First-principles data

v2-sregTM predicts that Au2YMg (P6_3/mmc, no. 194) has an electronic DOS in a window of about ±0.2 eV centered on the Fermi energy of 0.631 states/eV per atom. GW (G0W0 from HSE06) gives HfSeH2 (R3m, no. 160) (-0.75% biaxial strain parallel to (0001)) a calculated VBM–CBM gap of 1.45 eV.